First-principles data

We ran r2SCAN on Fe on the Al site in monoclinic aluminium niobate (12.5% Fe) and found that its total magnetic moment per cell is 5 Bohr magnetons and its highest spin magnetic moment among all atomic sites is 3.994 Bohr magnetons. When Hg on the Na site in trigonal NaLiZnTe₂ in P3m1 (1 in 9) is calculated with r2SCAN (remark: doubtful: the moment doesn't fit the electron count, so bands are partly filled on this k-mesh), the total magnetic moment per cell is 0.500 Bohr magnetons and the highest spin magnetic moment among all atomic sites is 0.159 Bohr magnetons.